Computed values

chalcopyrite BeSnP2 | MACE-MPA-0 (machine-learned potential) | formation energy per atom -0.24 eV atom⁻¹
MoSnS3Se (P3m1) | DFT-r2SCAN (remark: doubtful) | average DOS within approximately ±0.2 eV of the Fermi level 0.165 states/eV per atom
HfZrO4 (Pc), +1.6% biaxial strain in the (001) plane | DFT-r2SCAN | cell parameter a 5.149 Å | unit-cell parameter b 5.124 Å | lattice parameter c 5.198 Å | mass density 8.081 g/cm3 | average nearest-neighbour interatomic distance 2.078 Å | shortest Zr–neighbor distance in the first coordination shell 2.053 Å
rutile nickel fluoride (P4_2/mnm), +2.4% biaxial strain in (001), no Poisson relaxation | LAK | calculated VBM–CBM gap 3.34 eV; vs observed: unstrained NiF2 (P42/mnm): band gap 9.0 eV
HfNbVIrO8 (Pmmm) | DFT-PBEsol | mass density 7.982 g/cm3 | average nearest-neighbour interatomic distance 1.976 Å | cell parameter a 3.123 Å | unit-cell parameter b 6.535 Å | lattice parameter c 6.549 Å | average nearest-neighbor distance at the 6-coordinate Ir site 1.984 Å
antiperovskite Ca3PbO | DFT-PBEsol (remark: doubtful) | lowest optical phonon frequency at Γ (imaginary shown as negative) 99.21 cm⁻¹
HfZr2Nb2N5 (Cm) | DFT-PBE | average DOS within approximately ±0.2 eV of the Fermi level 0.308 states/eV per atom
Zr2Ni2In (P4/mbm) | DFT-PBEsol | volume 16.7 Å³ per atom
TaSi5Ge6 (P-4m2), at a pressure of 2 GPa | DFT-PBEsol | volume change -2.338 %
CuPt-ordered Ga2PAs, uniaxially strained by +3% along [0001] | DFT-PBE | volume 22.7 Å³ per atom
SnGe2N4 (R3m) | DFT-PBE | calculated VBM–CBM gap 0.74 eV
MgCdW2O6 (Pmn2_1) | DFT-PBEsol | cell parameter a 7.204 Å | unit-cell parameter b 5.429 Å | lattice parameter c 5.532 Å | mass density 9.216 g/cm3 | average nearest-neighbour interatomic distance 2.022 Å | shortest Mg–neighbor distance in the first coordination shell 1.995 Å
Cu2ZnSnSTe3 (P1), uniaxially strained by -2.4% along [001] | DFT (LDA) (remark: doubtful) | average DOS within approximately ±0.2 eV of the Fermi level 0.048 states/eV per atom
Ti3NbB4 (Pm), (010) in-plane biaxial strain of -2.4% | DFT-PBEsol | average DOS within approximately ±0.2 eV of the Fermi level 0.457 states/eV per atom
HfCrCN (R3m) | rev-vdW-DF2 | net magnetic moment μ 0.60 μB/atom
TiNbSi4 (Amm2) | MACE-MPA-0 (machine-learned potential) | volume 14.6 Å³ per atom
Zn5S3SeTe (Imm2), -1.5% biaxial strain in the (001) plane | PET-OMAD-S (machine-learned potential) | volume 21.2 Å³ per atom
Fe2Se3O9 (P6_3/m), +3% [0001] uniaxial strain, lateral dimensions fixed | LDA+U (remark: not the ground state) | largest local magnetic moment (spin contribution) 4.106 Bohr magnetons
TlI3 (thallium triiodide) (I4/mmm) | PBE+D3(BJ) | mass density 6.263 g/cm3 | average nearest-neighbour interatomic distance 3.283 Å | cell parameter a 4.642 Å | lattice parameter c 14.39 Å | average nearest-neighbor distance at the 4-coordinate Tl site 3.283 Å
Li4ClI3 (P3m1) | HSE06@PBE | calculated minimum direct band gap 5.287 eV
C49-titanium disilicide | DFT-PBEsol | average DOS within approximately ±0.2 eV of the Fermi level 0.263 states/eV per atom | direction-averaged Drude plasma frequency 3.373 eV | orientationally averaged ρλ figure of merit 21.23 10⁻¹⁶ Ω m² | energy relative to the Fddd phase -1.96 meV atom⁻¹; vs observed: TiSi2 (Fddd): plasma energy 4.2 eV (optical)
Nb2VRe (P2/m), +2% [010] uniaxial strain, lateral dimensions fixed | PET-OMat-S (machine-learned potential) | lowest optical phonon frequency at Γ (imaginary shown as negative) 136.7 cm⁻¹
In2GaAlAs4 (Pmm2) | DFT-PBEsol | volume 25.4 Å³ per atom
In3Cu5O4 (Pm), at a pressure of 1.5 GPa | DFT-HSE06 (remark: doubtful: the step to a band edge, which was taken from another method's bands, may not hold here) | calculated VBM–CBM gap 0.60 eV